Calculated properties

According to optB88-vdW//r2SCAN+rVV10, an inhibitor layer of butanethiol (bound by BuSH → C4H9S* + ½ H2) on W(110) with a (2×1) overlayer of 0.5 ML O in threefold hollow sites (slab cell with a surface area of 1.70 nm²) (remark: r2SCAN+rVV10 missed its lab check on layers' densities and losses) has a ΔE_rxn per added molecule, 0 → 0.6 nm⁻² of -2.05 eV.